* RhAl (space group Pm-3m), S_{i}, most stable position, S coordination: 2 Al + 4 Rh: r²SCAN (remark: rough, from a coarse k-mesh) relaxation volume 25.4 Å³
* monoclinic HfO2, Os_{Hf}, charge +1, spin 3/2, about C1 symmetry, nucleus: Os with 6 O at 1.89 to 2.05 Å, part of the defect and with the most spin: HSE06 (remark: transition-metal guests' couplings missed their lab check; the orbital term is left out, and may be large; the isotropic part lacks core polarization; in a test radical the isotropic part was over 25% off the all-electron value) axial ¹⁸⁹Os hyperfine coupling b (A∥ = a + 2b) 5.45 MHz